Q: What does rev-vdW-DF2 with HSE06 band edges give for an Au interstitial defect (Auᵢ) in rhombohedral yttrium oxyfluoride (Δμi = 0 for all elements, relative to the elemental phases) (remark: a lower state may be missing; not checked against measurements)?
A: The defect formation energy E^f for a mid-gap Fermi level is 5.50 eV and the favoured charge state with the Fermi energy at the middle of the band gap is 1 e.